According to ωB97M-V//ωB97X-D3(BJ), the gas-phase DEA reaction RuO$_{2}$F + e⁻ → RuOF + O⁻ (remark: not checked against measurements; unsure, as CCSD(T) disagrees; a ground state's spin is unsure) has a thermochemical threshold energy at 0 K of 2.82 eV.